First-principles data

compound	space group	case	method	remark	result	measured
PbSiGe2	R3m	-	PBE	-	density of states N(E) averaged over approximately EF ± 0.2 eV 0.160 states/eV per atom; avg. Fermi velocity vF 6.048 10⁵ m/s	-
RuPdSi	Amm2	-	r2SCAN+rVV10	-	density of states N(E) averaged over approximately EF ± 0.2 eV 0.513 states/eV per atom	-
CrCoCuPb	F-43m	-	WC	doubtful	density of states N(E) averaged over approximately EF ± 0.2 eV 1.311 states/eV per atom; avg. Fermi velocity vF 2.152 10⁵ m/s; spin polarization near the Fermi level 56.54 %; largest local magnetic moment (spin contribution) 3.164 Bohr magnetons	-
PdPtGeSi	Pmn21	-	revPBE	-	density of states N(E) averaged over approximately EF ± 0.2 eV 0.230 states/eV per atom	-
IrRhAl	Pmmm	-	WC	doubtful	density of states N(E) averaged over approximately EF ± 0.2 eV 1.024 states/eV per atom	-
CuSrBaO3	Imm2	-	revTPSS	-	density of states N(E) averaged over approximately EF ± 0.2 eV 0.117 states/eV per atom	-
WSnK2O6	P4/mmm	-	PBEsol	-	density of states N(E) averaged over approximately EF ± 0.2 eV 0.084 states/eV per atom	-
In	P6/mmm	-	r2SCAN	-	density of states N(E) averaged over approximately EF ± 0.2 eV 0.548 states/eV per atom; avg. Fermi velocity vF 13.28 10⁵ m/s; elastic constant C11 62.85 GPa; elastic constant C12 48.23 GPa; elastic constant C13 13.71 GPa; elastic constant C33 90.15 GPa	-
NiPtGeSi	Pm	-	r2SCAN	-	density of states N(E) averaged over approximately EF ± 0.2 eV 0.250 states/eV per atom	-
NiFe	R-3m	-	PBEsol	-	density of states N(E) averaged over approximately EF ± 0.2 eV 0.896 states/eV per atom; avg. Fermi velocity vF 3.531 10⁵ m/s; spin polarization near the Fermi level -46.36 %; largest local magnetic moment (spin contribution) 2.428 Bohr magnetons	Fe0.5Ni0.5 (alloy, Fm-3m): ordered moment 2.54 μB (single crystal, for Fe, 300 K, disordered, neutron scattering)
PtSTe	P-6m2	in the WSTe lattice	LDA	-	density of states N(E) averaged over approximately EF ± 0.2 eV 0.617 states/eV per atom	-
TaLaO2Te2	R-3m	-	PBEsol	-	density of states N(E) averaged over approximately EF ± 0.2 eV 0.617 states/eV per atom	-